r²SCAN predicts that Bi2ZrCa (space group R-3m) (uniaxial strain ∥ [1-100]: -1.2%) has a density of states within about 0.2 eV of the Fermi level of 0.222 states/eV per atom, a mean Fermi velocity of 5.612 10⁵ m/s, an energy relative to the unstrained cell of 0.814 meV/atom and a uniaxial stress, positive in tension of -0.729 GPa.
r2SCAN+rVV10 predicts that RuW3 (space group Immm) has a density of states within about 0.2 eV of the Fermi level of 0.771 states/eV per atom and a mean Fermi velocity of 4.378 10⁵ m/s.
GGA-PBEsol predicts that NbGa (space group Cmcm) (-0.5% biaxial strain in the (010) plane) (remark: doubtful: the average over energy may be far from the value at the Fermi level itself, and can even change the other way) has a density of states within about 0.2 eV of the Fermi level of 0.264 states/eV per atom.
MS2 predicts that AlLaSi2 (space group P-3m1) has a density of states within about 0.2 eV of the Fermi level of 0.281 states/eV per atom.
HISS gives WP2 (space group Cmc21) (biaxially strained by +2% in the (001) plane) a density of states within about 0.2 eV of the Fermi level of 0.151 states/eV per atom, an energy relative to the unstrained cell of 16.49 meV/atom and a mean in-plane stress, positive in tension of 8.904 GPa.
r2SCAN+SOC predicts that CuAu2Pt3 (space group P-3m1) (uniaxial strain ∥ [1-100]: -1.5%) has a density of states within about 0.2 eV of the Fermi level of 0.486 states/eV per atom.
rMS-RPBEl gives ZnCuY2 (space group P4/mmm) a density of states within about 0.2 eV of the Fermi level of 0.780 states/eV per atom and a mean Fermi velocity of 3.744 10⁵ m/s.
PBEsol+D3(BJ) gives AlZn2Cu3 (space group Cmmm) (lattice parameters set to Au3Zn2Al values) a density of states within about 0.2 eV of the Fermi level of 0.239 states/eV per atom.